Calculated properties

When AgTa2F12 (P-1, #2) is calculated with r2SCAN+rVV10, the m*_DOS,h is 13 m_0, the VB effective density of states at room temperature is 1.2e+21 per cm³, the splitting between the top valence band and the next same-spin band is 0.89 eV and the energy separation between the spin-up and spin-down valence-band maxima is 0.21 eV.
We ran r2SCAN+rVV10 on YBr2Cl (C2/m, #12) and found that its m*_DOS,h is 2.4 m_0, its VB effective density of states at room temperature is 9.1e+19 per cm³ and its energy offset between the first and second valence bands is 0.17 eV.
When CuSeO3 (C2/m) is calculated with r2SCAN+rVV10, the m*_DOS,h is 3.3 m_0, the VB effective density of states at room temperature is 1.5e+20 per cm³ and the splitting between the top valence band and the next same-spin band is 0.85 eV.
We ran r2SCAN+U+rVV10 on alpha-VO(HPO4)·2H2O and found that its m*_DOS,h is 19 m_0, its VB effective density of states at room temperature is 2.1e+21 per cm³ and its splitting between the top valence band and the next same-spin band is 0.00 eV.
We ran r2SCAN+rVV10 on GaAlS3 (Cmc21, #36) and found that its m*_DOS,h is 2.1 m_0, its VB effective density of states at room temperature is 7.7e+19 per cm³ and its energy offset between the first and second valence bands is 0.18 eV.
When SiTe2 (P21/c) is calculated with r2SCAN+rVV10, the m*_DOS,h is 0.68 m_0, the VB effective density of states at room temperature is 1.4e+19 per cm³ and the energy offset between the first and second valence bands is 0.17 eV.
When PuS2Br2 (C2/m) is calculated with r2SCAN+rVV10, the m*_DOS,h is 9.3 m_0, the VB effective density of states at room temperature is 7.2e+20 per cm³ and the splitting between the top valence band and the next same-spin band is 0.02 eV.
When C4H5CdN3O6 (P21/c, #14) is calculated with r2SCAN+rVV10, the m*_DOS,h is 9.2 m_0, the VB effective density of states at room temperature is 7e+20 per cm³ and the energy offset between the first and second valence bands is 0.00 eV.
We ran r2SCAN+rVV10 on TiS3 (Cmcm) and found that its m*_DOS,h is 0.88 m_0, its VB effective density of states at room temperature is 2.1e+19 per cm³ and its energy offset between the first and second valence bands is 0.21 eV.
When GdO(NO3) (Aem2, #39) is calculated with r2SCAN+rVV10, the m*_DOS,h is 3.5 m_0, the VB effective density of states at room temperature is 1.6e+20 per cm³ and the splitting between the top valence band and the next same-spin band is 0.09 eV.
We ran r2SCAN+rVV10 on ordered SeI0.5Br0.5 (C2/c, #15) and found that its m*_DOS,h is 2.2 m_0, its VB effective density of states at room temperature is 7.9e+19 per cm³ and its energy offset between the first and second valence bands is 0.08 eV.